First-principles data

Compound & Space group & Case & Theory & Result \\
\hline
ZrSnPtS$_6$ & P3m1 & - & PET-MAD-S 1.6+D3(BJ) (machine-learned potential) & elastic stiffness coefficient c$_{44}$ 13.73 GPa; VRH Poisson's ratio 0.240 \\
LaAuSbBi & Pmm2 & -3% strain applied along the [001] axis & vdW-DF-C09 & density of states within about 0.2 eV of the Fermi energy 0.374 states/eV per atom \\
α-Bi2SeO5 & Aem2 & +5.4% shear strain between [001] and [100] & HSE06+D3(BJ) & average electron effective mass 0.66 m0 \\
TaFeCo$_4$ & F-43m & keeping the HfFeCo$_4$ lattice & HSE06 & density of states within about 0.2 eV of the Fermi energy 0.323 states/eV per atom; spin polarisation of the electronic states near the Fermi level 12.01 %; largest local magnetic moment (spin contribution) 3.319 μ_B \\